LiIO3 (P63) by PET-OMAD-S+D3(BJ) (machine-learned potential) (remark: without LO-TO splitting) -> highest optical phonon frequency at Γ 729 1/cm [measured: highest zone-centre phonon = 848 cm⁻¹ (single crystal, E1 polar mode, Raman)]
calcium trisulfide (Aea2) by r²SCAN -> V/N 22.4 Å³/atom
Zn3SiAl (P63mc) by PET-OMat-S (machine-learned potential) (remark: doubtful: it relaxed to a cell whose proportions differ from the given one's by over 8%; without LO-TO splitting) -> highest optical phonon frequency at Γ 201 1/cm
Ag2CuAl9 (P-3m1) by HSE06 -> minimum optical phonon frequency ω_min at the Γ point (imaginary modes negative) 38.69 1/cm
W2IrRu (P4/mmm) by r²SCAN -> density 18.53 g/cc, ⟨d_NN⟩ 2.741 angstrom, lattice parameter a 2.771 angstrom, lattice parameter c 7.715 angstrom, mean Ru-site bond distance (CN = 12) 2.745 angstrom
SrPbSSe (R3m) by LDA -> heat of formation -1.37 eV atom⁻¹
ZrTaC2 (P4mm) by WC -> average DOS within approximately ±0.4 eV of the Fermi level 0.280 states/eV per atom
Pb2ZrNbO6 (R3m) by HSE03 (remark: doubtful: a missing or small moment may come from starting with too little spin, or none) -> average DOS within approximately ±0.2 eV of the Fermi level 0.373 states/eV per atom
alpha-tungsten hemicarbide (P-3m1) by optB88-vdW -> V/N 12.6 Å³/atom
HfNb3S6 (R-3) by PBEsol -> direction-averaged hole mass m_h (harmonic mean) 2.252 mₑ, polycrystalline shear modulus in the Voigt-Reuss-Hill approximation 45.73 GPa, E_Hill 111.7 GPa, c11 110.8 GPa, c12 29.13 GPa
YPtAu2 (I4/mmm) by rev-vdW-DF2 (remark: doubtful: it includes the strain energy of another functional's geometry) -> heat of formation -0.81 eV atom⁻¹
cubic barium silicide by LDA (remark: doubtful: it includes the strain energy of another functional's geometry) -> heat of formation -0.41 eV atom⁻¹ [measured: BaSi2 (Pnma): formation enthalpy = -0.529 eV/atom (298 K)]